Calculated properties

DFT-PBE gives ordered Ga0.75Al0.25N (Pmc21) (uniaxial strain ∥ [100]: +1.5%) a lattice parameter a of 3.243 Å, a cell length b of 11.01 Å, a unit-cell edge length c of 5.181 Å, a mass density of 5.244 g/cc, an average distance from each atom to its closest neighbor of 1.939 Å and a shortest N–X distance (X in the first shell) of 1.900 Å.
DFT-PBE gives Hf (P6/mmm) a vt (polycrystal) of 2.142 km/s and a Debye characteristic temperature from elastic data of 252.2 K. Experiment gives Hf (hcp, P63/mmc) a transverse speed of sound of 2000 m/s. Experiment gives Hf (phase not stated) a Debye temperature of 252 K (low-temperature limit, approximate).